Simulation summary

At the LDA on r2SCAN+rVV10 geometries level, a freestanding HfO2 membrane with (101) faces and 6 cation layers, derived from the tetragonal P42/nmc polymorph (indexed on a 3.6 × 3.6 × 5.2 Å cell, bare, doped with 1 Si for Hf per 45 Å² cell, dopants in the middle layers) (remark: not checked against measurements) shows an E_sol (α-cristobalite in, m-HfO2 out) of 0.659 eV per Si and a size of the change in the vacuum-level discontinuity caused by doping of 0.10 eV.